Calculated properties

Within transition-state theory on rev-vdW-DF2//r2SCAN+rVV10, the reaction [C2H2O2]H* + RuO4 → [C2H2O2]ORuO2(OH)* at a full inhibitor layer of acetic acid (bound by AcOH → C2H3O2* + ½ H2; 6.7 per nm²) on clean Cu(111) (A = 1.48 nm², P = 10 Pa) (remark: not checked against measurements; from a constrained structure, not a true saddle; with estimated vibrations) is found to have a log10 of the backward rate constant (s⁻¹) at 250 °C of 9.3. Within transition-state theory on rev-vdW-DF2//r2SCAN+rVV10, the reaction Ru(dmpd)2 → C14H21Ru* + H* (by C-H scission; Ru(dmpd)2 = bis(2,4-dimethylpentadienyl)ruthenium) at a full inhibitor layer of bis(dimethylamino)dimethylsilane (bound by SiMe2(NMe2)2 → SiC6H17N2* + ½ H2; 1.9 per nm²) on bare Ru(0001) (1.57 nm² cell, gas at 10 Pa) (remark: not checked against measurements; a product has no bond to the surface, and might desorb; the inhibitors move aside, over an unknown barrier; with estimated vibrations) is found to have a log10 of the backward rate constant (s⁻¹) at 250 °C of 6.6. Within transition-state theory on optB88-vdW//r2SCAN+rVV10, the reaction [C5H7O2]* + Hf(OtBu)4 → OtBu* + [C5H7O2]Hf(OtBu)3* (Hf(OtBu)4 = tetrakis(tert-butoxo)hafnium) at a full inhibitor layer of acetylacetone (enol) (bound by Hacac + OH* → C5H7O2* + H2O; 3.3 per nm²) on amorphous HfO2 surface with an OH density of 6.7 nm⁻² (A = 1.19 nm², P = 10 Pa) (remark: not checked against measurements; a higher saddle may lie on the way; a product has no bond to the surface, and might desorb; an unconfirmed saddle; one patch of a glass that a learned potential made; with estimated vibrations) is found to have a log10 of the backward rate constant (s⁻¹) at 250 °C of -19.0. Within transition-state theory on ωB97M-V//r2SCAN+rVV10, the reaction C4H11N* → C4H8 + H2N* + H* at a full inhibitor layer of butylamine (bound by BuNH2 → C4H11N*; 1.7 per nm²) on amorphous Si3N4 with 4.3×10¹⁴ cm⁻² NH2 and 4.3×10¹⁴ cm⁻² NH (1.16 nm² supercell) (remark: r2SCAN+rVV10 missed its lab check on layers' densities and losses; its edge-sharing tetrahedra may be unusually reactive; one patch of a glass that a learned potential made; other bonds change too; the slab has a lower form) is found to have a log10 of the backward rate constant (s⁻¹) at 250 °C of -8.6, an Ea for desorption of the gaseous product (Arrhenius, 250 °C) of 0.42 eV and a log10(k_des/s⁻¹) of the gaseous product at 250 °C of 12.1. Within transition-state theory on r2SCAN+rVV10, the reaction Mo(NMe2)4 → C8H23MoN4* + H* (by C-H scission; Mo(NMe2)4 = tetrakis(dimethylamido)molybdenum) on clean W(110) (A = 1.13 nm², P = 10 Pa) (remark: this method missed its lab check on sticking probabilities; a lower, reacted state exists; other bonds change too; with estimated vibrations) is found to have a log10 of the backward rate constant (s⁻¹) at 250 °C of -5.3 and a log10 of the reactive sticking probability at 250 °C of 0.0. Within transition-state theory on r2SCAN+rVV10, the reaction Mo(NMe2)4 → Mo(NMe2)3* + NMe2* (Mo(NMe2)4 = tetrakis(dimethylamido)molybdenum) on clean Mo(110) (A = 1.12 nm², P = 10 Pa) (remark: this method missed its lab check on sticking probabilities; a higher saddle may lie on the way; other bonds change too) is found to have a log10 of the backward rate constant (s⁻¹) at 250 °C of 3.2 and a log10 of the reactive sticking probability at 250 °C of 0.0. The reaction [C4H9O3P]H* + MoCl5 → [C4H9O3P]MoCl4* + HCl at a full inhibitor layer of butylphosphonic acid (bound by BuPO3H2 + OH* → PC4H10O3* + H2O; 3.4 per nm²) on amorphous SiO2 surface with an OH density of 4.1 nm⁻² (A = 1.45 nm², P = 10 Pa) was studied in transition-state theory on r2SCAN+rVV10 (remark: not checked against measurements; a chelated product may be lower; an unconfirmed saddle; one patch of a glass that a learned potential made; the slab has a lower form; with estimated vibrations), where its log10 of the backward rate constant (s⁻¹) at 400 °C equals 7.8. Within transition-state theory on rev-vdW-DF2//r2SCAN+rVV10, the reaction F* + MoOCl4 → Cl* + MoOFCl3 on a-Al2O3 with 7.2 F/nm² (A = 1.11 nm², P = 10 Pa) (remark: this method missed its lab check on sticking probabilities; a lower path may exist; one patch of a glass that a learned potential made; the slab has a lower form) is found to have a log10 of the backward rate constant (s⁻¹) at 250 °C of 11.1 and a log10 of the reactive sticking probability at 250 °C of -6.5.